Computed values

| Formula | Space group | Case | Method | Remark | Result |
|---|---|---|---|---|---|
| Ga2TeSe | P4mm | - | MACE-MPA-0 (machine-learned potential) | - | modulus of rigidity (Hill average) 18.79 GPa; VRH Young's modulus 48.54 GPa; c11 99.85 GPa; c12 47.84 GPa; c13 19.84 GPa; c33 35.39 GPa |
| CuGeSbTe | R3m | - | PBEsol | - | ΔH_f 0.0 eV per atom |
| KAgZnS2 (potassium silver zinc sulfide) | P2/c, monoclinic | - | SevenNet-l3i5 (machine-learned potential) | without LO-TO splitting | top zone-centre optical mode 309 cm⁻¹ |
| In2Te (indium telluride) | Cmcm, orthorhombic | biaxial ε_∥ = -2%, (100) plane | r²SCAN | - | V/N 30 A^3/atom |
| intermetallic Ti5Mo3 | Im-3m, cubic | - | LDA | - | density of states N(E) averaged over approximately E_F ± 0.2 eV 1.571 states/eV per atom; modulus of rigidity (Hill average) 34.42 GPa; VRH Young's modulus 97.05 GPa; c11 235.5 GPa; c12 151.1 GPa; c44 30.04 GPa |
| TiSi3C4 | P-4m2, tetragonal | - | GLLB-SC | - | reciprocal of the direction-averaged inverse hole effective mass 0.806 m_e |
| SrHgIn2Ge | I4mm | - | HSE06 | without LO-TO splitting | top zone-centre optical mode 184 cm⁻¹ |
| In2Ga3AlP6 (indium gallium aluminum phosphide) | P-4m2, tetragonal | - | GFN1-xTB (tight binding) | - | K_0 72 GPa |